r²SCAN run on Rh3TlSnS2 [R-3m] finished: atomic volume = 18 Å^3/atom
r²SCAN run on CaCN2 [P21/c] finished: average QTAIM atomic volume of Ca = 12.9 Å3, average QTAIM atomic volume of C = 6.6 Å3, average QTAIM atomic volume of N = 18.4 Å3